First-principles data

AgCu6(001) (space group C2/m), film 5.7 angstroms in thickness; PBEsol; DOS within ~0.2 eV of E_F 0.321 states/eV per atom
Ta2TiC3(110) (space group I4/mmm), film 8.8 angstroms in thickness; LDA; DOS within ~0.2 eV of E_F 0.241 states/eV per atom
L10 NiCu (space group P4/mmm), (110) surface, 14.0 Å film; PBEsol (remark: doubtful); DOS within ~0.2 eV of E_F 1.312 states/eV per atom
NiSi (space group Pmmn), (100) surface, 7.4 Å film; PBEsol; DOS within ~0.2 eV of E_F 0.435 states/eV per atom
WC-type MoP(11-20), film 9.6 angstroms in thickness; vdW-DF-C09; DOS within ~0.2 eV of E_F 0.898 states/eV per atom
Pt2Mo-type VNi2(001), film 15.0 angstroms in thickness; PBEsol; DOS within ~0.2 eV of E_F 1.091 states/eV per atom
PtNiAl3(11-20) (space group P3m1), film 4.1 angstroms in thickness; LDA (remark: doubtful); DOS within ~0.2 eV of E_F 0.520 states/eV per atom
MoPt2-type VPt2(001), film 8.4 angstroms in thickness; rev-vdW-DF2; DOS within ~0.2 eV of E_F 1.277 states/eV per atom
TiSnO4, (010) slab, t_film ≈ 10 Å, surface ∥ parent {110}_tet, S replacing the outermost O; revPBE; DOS within ~0.2 eV of E_F 0.127 states/eV per atom
W2MoSi6 (space group Fmmm), (001) surface, 6.8 Å film; PBE; DOS within ~0.2 eV of E_F 0.694 states/eV per atom
Au(111) (space group Im-3m), film 3.7 angstroms in thickness; PBEsol; DOS within ~0.2 eV of E_F 0.390 states/eV per atom
MnCo2O6 (space group C2/m), sheet, 2 layers; PBE+D3(BJ); DOS within ~0.2 eV of E_F 0.748 states/eV per atom; spin polarization P close to the Fermi level -41.19 %; highest spin moment of any atom 2.668 Bohr magnetons